(11-20) ScSe surface (space group P6_3/mmc, #194), slab thickness = 7.5 Å
functional: DFT (r2SCAN)
near-Fermi-level density of states (DOS, window half-width ≈ 0.4 eV): 0.727 states/eV per atom

HfNb5C3N3 (space group P3m1, #156), neutral antisite carbon on the nitrogen sublattice (site 2 of 3), 48 atoms per supercell
functional: AM05
near-Fermi-level density of states (DOS, window half-width ≈ 0.4 eV): 0.350 states/eV per atom

Ba2AuZn3 (space group Fmmm), neutral Ba vacancy (next to 4 Au and 8 Zn), 36-atom cell
functional: DFT (PBEsol)
near-Fermi-level density of states (DOS, window half-width ≈ 0.4 eV): 0.659 states/eV per atom

NbMnPd2 (space group P4/mmm, #123), vanadium replacing niobium, site fraction 1/8
functional: r2SCAN+rVV10
near-Fermi-level density of states (DOS, window half-width ≈ 0.4 eV): 0.492 states/eV per atom
DOS spin polarization near E_F: -60.97 %
total spin moment m_s of the cell: 18.6 μB
highest spin moment of any atom: 3.626 μB

Ta2MoCo8Ni (space group P3m1, #156), neutral cobalt monovacancy (next to 12 Co, 3 Mo and 1 Ta), 36 atoms per supercell
functional: DFT (r2SCAN)
near-Fermi-level density of states (DOS, window half-width ≈ 0.4 eV): 1.067 states/eV per atom
DOS spin polarization near E_F: -18.54 %
total spin moment m_s of the cell: 39.53 μB
highest spin moment of any atom: 1.800 μB

TaMo3S7Te (space group P3m1, #156), neutral molybdenum monovacancy (site 1 of 3), 36 atoms per supercell
functional: HSE12s
near-Fermi-level density of states (DOS, window half-width ≈ 0.4 eV): 0.268 states/eV per atom

ScRu2RhGa4 (space group R-3m, #166), germanium replacing gallium (next to 6 Ga, 3 Rh, 4 Ru and 1 Sc), site fraction 1/16
functional: DFT (PBEsol)
near-Fermi-level density of states (DOS, window half-width ≈ 0.4 eV): 0.333 states/eV per atom

Mg4NiCu2 (space group R-3m, #166), neutral antisite magnesium on the nickel sublattice, 28 atoms per supercell
functional: DFT (r2SCAN)
near-Fermi-level density of states (DOS, window half-width ≈ 0.4 eV): 0.339 states/eV per atom

Ti5Ga2Sn (space group Fmmm, #69)
functional: DFT (r2SCAN)
near-Fermi-level density of states (DOS, window half-width ≈ 0.4 eV): 1.163 states/eV per atom

ZrSnSe4 (space group Pmn2_1, #31)
functional: optB88-vdW
near-Fermi-level density of states (DOS, window half-width ≈ 0.4 eV): 0.363 states/eV per atom

LaIr2Ge2 (space group P4/nmm), neutral Ge vacancy (5-fold site), 30-atom cell
functional: DFT (PBEsol)
near-Fermi-level density of states (DOS, window half-width ≈ 0.4 eV): 0.566 states/eV per atom

CuPtSb (space group Cmce)
functional: hybrid DFT (HSE06)
near-Fermi-level density of states (DOS, window half-width ≈ 0.4 eV): 0.301 states/eV per atom